{"formula": "a free-standing (011) film of 12 cation layers cut from polar orthorhombic (Pca21) ZrO2", "case": "polar axis c, with 3 H2O taken up on each face and 1 × (H⁺ taken off on the positive face and H⁺ added on the negative face) per 38 Å² cell", "xc": "one-shot HSE06 on r2SCAN+rVV10 orbitals and geometries", "remark": "not checked against measurements; rough, as the bare film leaves this phase", "ΔE_ads per cell for H2O on the clean film (negative for exothermic adsorption) [eV]": -5.977}
{"formula": "free-standing (011) slab of polar orthorhombic (Pca21) Hf0.5Zr0.5O2 with 8 cation layers", "case": "polar axis c, Hf and Zr in alternate planes, at +1.5% biaxial strain, with 1 × (OH⁻ added on the positive face and H⁺ added on the negative face) per 39 Å² cell", "xc": "PBEsol on r2SCAN+rVV10 geometries", "remark": "not checked against measurements; rough, as the bare film leaves this phase", "ΔE_rxn per pair of charges added to the faces (clean-slab reference, H2O consumed, exothermic if negative) [eV]": -0.799}
{"formula": "free-standing (001) slab of polar orthorhombic (Pca21) HfO2 with 6 cation layers", "case": "polar axis c, with 1 HCl taken up on each face per 26 Å² cell, faces named by its polarization as cut", "xc": "one-shot HSE06 on r2SCAN+rVV10 orbitals and geometries", "remark": "not checked against measurements; the film left that phase as it relaxed, and what it became depends on the search; rough, as the bare film leaves this phase", "ΔE per adsorbed HCl with respect to the clean film (negative when adsorption is favored) [eV]": -1.817}